| crystal | space group | case | functional | result |
|---|---|---|---|---|
| sphalerite (ZnS) | - | H–Ag complex (Hᵢ–Ag(Zn)), charge 0, atom: S with 1 H at 1.37 Å and 3 Zn at 2.39 Å, 1.4 Å from the defect | r²SCAN | net Bader charge on S in the ground state -0.52 e; Bader charge difference Δq of S (defective minus pristine crystal) 0.42 e |
| monoclinic HfO₂ | No. 14 | Sc–S complex (Sc(Hf)–S(O)), charge +3, on the O site with 3 Hf at 2.04 to 2.14 Å, atom: S with 2 O at 1.64 to 1.65 Å, 1 Sc at 2.48 Å and 4 Hf at 2.64 to 3.14 Å, part of the defect | r²SCAN | net Bader charge on S in the ground state 1.01 e |